Computed values

Compound & Case & Functional & Remark & Result \\
\hline
amorphous Al2O3 with 7.2 OH per nm² & inhibitor layer of benzotriazole (bound by benzotriazole + OH* → C6H4N3* + H2O), 1.11 nm² cell & HSE06-D3(BJ)//r2SCAN+rVV10 & r2SCAN+rVV10 missed its lab check on layers' densities and losses; one patch of a glass that a learned potential made; the slab has a lower form & saturation packing density, limited by available sites or by a loss of over 0.8 eV in energy gain relative to the first molecule 3.6 molecules per nm² \\
amorphous HfO2 with 6.7 OH per nm² & inhibitor layer of hexafluoroacetylacetone (enol) (bound by Hhfac + OH* → C5HO2F6* + H2O), 1.19 nm² cell & ωB97M-V//r2SCAN+rVV10 & r2SCAN+rVV10 missed its lab check on layers' densities and losses; one patch of a glass that a learned potential made & saturation packing density, limited by available sites or by a loss of over 0.6 eV in energy gain relative to the first molecule 2.5 molecules per nm² \\
clean molybdenum (110) surface & inhibitor layer of aniline (bound by aniline → C6H6N* + ½ H2), 1.54 nm² supercell & rev-vdW-DF2//r2SCAN+rVV10 & r2SCAN+rVV10 missed its lab check on layers' densities and losses & saturation packing density, limited by available sites or by a loss of over 2.0 eV in energy gain relative to the first molecule 2.6 molecules per nm² \\
methylated amorphous SiO2 (a model of SiOCH), with 2.8 Si-CH3 and 1.4 OH per nm² & inhibitor layer of isopropanol (bound by iPrOH + OH* → C3H7O* + H2O), 1.45 nm² cell & ωB97M-V//r2SCAN+rVV10 & r2SCAN+rVV10 missed its lab check on layers' densities and losses; another form might fill its gaps; one patch of a glass that a learned potential made; the slab may have a lower form; this layer may not form & saturation packing density, limited by available sites or by a loss of over 0.5 eV in energy gain relative to the first molecule 0.7 molecules per nm² \\
clean copper (111) surface & inhibitor layer of butanoic acid (bound by nPrCOOH → C4H7O2* + ½ H2), 1.48 nm² supercell & rev-vdW-DF2//r2SCAN+rVV10 & r2SCAN+rVV10 missed its lab check on layers' densities and losses & saturation packing density, limited by available sites or by a loss of over 0.6 eV in energy gain relative to the first molecule 5.4 molecules per nm² \\
amorphous Si3N4 with 4.3 NH2 and 4.3 NH per nm² & inhibitor layer of CF3COOH (bound by CF3COOH + NH2* → C2O2F3* + NH3), 1.16 nm² cell & r2SCAN+rVV10 & this method missed its lab check on layers' densities and losses; one patch of a glass that a learned potential made; the slab has a lower form & saturation packing density, limited by available sites or by a loss of over 0.7 eV in energy gain relative to the first molecule 3.4 molecules per nm² \\
clean ruthenium (0001) surface & inhibitor layer of (dimethylamino)trimethylsilane (bound by SiMe3(NMe2) → SiC5H14N* + ½ H2), 1.57 nm² supercell & RPBE//r2SCAN+rVV10 & r2SCAN+rVV10 missed its lab check on layers' densities and losses & saturation packing density, limited by available sites or by a loss of over 1.1 eV in energy gain relative to the first molecule 1.9 molecules per nm² \\
clean tungsten (110) surface & inhibitor layer of methanesulfonic acid (bound by MeSO3H → CH3SO3* + ½ H2), 1.48 nm² supercell & RPBE//r2SCAN+rVV10 & r2SCAN+rVV10 missed its lab check on layers' densities and losses & saturation packing density, limited by available sites or by a loss of over 2.0 eV in energy gain relative to the first molecule 5.4 molecules per nm² \\